{"compound": "NiZr2Sc", "space_group": "#63", "method": "the RPA on formation and cohesion (on r²SCAN's orbitals)", "remark": "from hcp Zr", "E_f (RPA) [eV/atom]": -0.21}
{"compound": "Heusler AlNbCo2", "system": "(110)-oriented surface", "method": "DFT (r2SCAN)", "work function [eV]": 4.45}
{"compound": "InZn2Th2", "space_group": "#65", "system": "(111)-oriented surface", "method": "DFT (r2SCAN)", "work function [eV]": 3.56}
{"compound": "dinickel boride", "space_group": "#140", "system": "(211)-oriented surface, without spin polarization", "method": "DFT (r2SCAN)", "surface energy per unit area [J/m^2]": 2.41}
{"compound": "vysotskite (PdS)", "space_group": "P42/m", "system": "(121) surface", "method": "RPBE", "RPBE-calculated hydrogen adsorption energy ΔE_H* [eV]": -0.34}
{"compound": "CuNdSrS3", "space_group": "#62", "method": "r²SCAN+rVV10", "B0 [GPa]": 58}
{"compound": "full-Heusler AlMnCo2", "system": "(210)-oriented surface", "method": "DFT (r2SCAN)", "surface energy per unit area [J/m^2]": 2.40}
{"compound": "MoMgN2", "space_group": "#194", "method": "DFT-PBEsol", "crystal density [g/cm^3]": 6.44, "E_hull (compound itself excluded from the hull) [meV per atom]": -253}
{"compound": "GeSiS4", "space_group": "#82", "system": "(110)-oriented surface", "method": "the study of adsorption in HSE06 (starting from r²SCAN's structures)", "adsorption energy E_ads of CO calculated with the HSE06 hybrid functional [eV]": -0.21}
{"compound": "Zn2PtHf", "space_group": "#63", "system": "(001)-oriented surface", "method": "RPBE", "remark": "on (001), C next to Hf, H to Hf and Pt", "RPBE activation energy for CH4 dissociation from the gas phase [eV]": 0.967, "RPBE energy of the CH4 dissociation transition state relative to the gas-phase molecule and clean surface [eV]": 0.97, "final-state energy EFS for CH4 dissociation (adjacent fragments, RPBE) [eV]": 0.39}
{"compound": "CaFe2O4-type strontium yttrate", "system": "(100)-oriented surface", "method": "the study of adsorption in HSE06+D4 (starting from r²SCAN's structures)", "F adsorption energy (HSE06+D4) [eV]": 0.138}
{"compound": "Ta2Hf2C3", "space_group": "#12", "method": "DFT (r2SCAN)", "meta-GGA (r2SCAN) adsorption energy for *F [eV]": -2.862}